DFT results

formula	symmetry	system	method	result	lab value
delta′-NbN	-	-	PBE	lattice constant a 2.983 Å; lattice constant c 5.570 Å; density 8.272 g/cm³; mean distance to the nearest neighbour 2.215 Å; shortest distance between two atoms 2.215 Å	a = 2.968, c = 5.535 Å (δ', anti-NiAs type, nominal formula, NbNx); NbN (phase not stated): density 8.4 g/cm³ (298 K)
ZrO₂ (zirconium oxide)	Ccce, orthorhombic	Y on the Zr site (Y_Zr), 25% Y doping, +1.5% biaxial strain in the (110) plane	PBE	lattice constant a 5.200 Å; lattice constant b 5.200 Å; lattice constant c 5.359 Å; mean distance from the doped site to its 4 nearest neighbours 2.258 Å; change in volume per atom 2.574 %	-
AgLiBaGeSe₄	I4̄, tetragonal	-	r²SCAN	lattice constant a 7.069 Å; lattice constant c 8.432 Å	-
AlInAsSb	R3m, rhombohedral	-	PBE	lattice constant a 4.364 Å; lattice constant c 21.63 Å	-